First-principles data

PET-MAD-S 1.6 (machine-learned potential) gives TaO$_2$F (tantalum dioxide fluoride) [P4$_2$/mmc] ((100) plane strained biaxially by -2.4%) a volume of 14.3 Å³/atom. DFT-r2SCAN predicts that ordered Ta$_{0.5}$Nb$_{0.5}$Ga$_3$ [P4/mmm] ((001) plane strained biaxially by +1.5%) has a volume of 16.0 Å³/atom. DFT-PBEsol predicts that ordered Si$_{0.5}$Ge$_{0.25}$Sn$_{0.25}$ [P$\bar{4}$m2] ((110) plane strained biaxially by +0.5%) has a volume of 24.2 Å³/atom. PBE+D3(BJ) predicts that BiSbSTe$_2$ [Cm] has a volume of 29.6 Å³/atom.